Calculated properties

Within RPBE, the CoFe6Ge(10-11) surface (R-3m, No. 166) (slab: large) is found to have a RPBE adsorption energy of H of -0.57 eV, a *CH3 adsorption energy ΔE from RPBE of 0.58 eV and an energy of adsorption of H minus that of CH3 using the Hammer–Hansen–Nørskov revised PBE (RPBE) functional of -1.14 eV.
HgAg2GeSe4 (I-4, No. 82) was studied in HSE06+D3, where its ΔEf equals -0.25 eV/atom.
Within r2SCAN+rVV10, InAgTeSe (I212121, No. 24) is found to have a shear modulus μ of 13 GPa and an elastic modulus (E) of 35 GPa.
Within DFT (r2SCAN), V_N (q = 0) in CoBaN (Pnma, No. 62) (μ_N at the N-rich limit) is found to have an E_form of 2.88 eV.
Al3Cu2Ba (P6/mmm, No. 191) was studied in r2SCAN+rVV10, where its ΔEf equals -0.24 eV/atom.
Within DFT (r2SCAN), the YSi2(010) surface (Cmcm, No. 63) is found to have a surface energy of 0.94 J/m².
Ag3Mg5 (I4/mcm, No. 140) was studied in DFT-PBEsol, where its V/N equals 19.1 Å^3/atom.
Within hybrid DFT (HSE06), Nb8In7CuF48 (R-3, No. 148) is found to have a computed energy gap of 2.19 eV.